| Formula | System | Functional | Remark | Result |
|---|---|---|---|---|
| S substituting for Ni at the (111) twin boundary in MnP-type NiSi | 2.63 solute atoms per nm² | r2SCAN | - | minimum S-Ni distance 2.23 Å; minimum S-Si distance 2.26 Å; sulfur solute charge by Bader partitioning -1.19 e; dilation normal to the GB plane relative to the clean GB 0.29 Å |
| S substituting for Al at the Σ9 (221)[1-10] symmetric tilt grain boundary in CsCl-type NiAl | 4.06 solute atoms per nm² | r2SCAN | a lower structure may exist; the solute changed the boundary's structure | minimum S-Ni distance 2.20 Å; minimum S-Al distance 2.53 Å; sulfur solute charge by Bader partitioning -1.07 e; dilation normal to the GB plane relative to the clean GB -0.07 Å |